Calculated properties

formula  symmetry  case  method  surface energy σ [J/m2]
PtBrCl(40-41)  R-3m, rhombohedral  -  r²SCAN+rVV10  0.2
Ni7Si(3 3 1)  Fm-3m, cubic  -  GGA-PBEsol  2.6
Ag2PtSe(0 1 0)  Cmcm, orthorhombic  -  RPBE  0.1
Rb2ErCl5  Pnma  (102) surface  r²SCAN+rVV10  0.2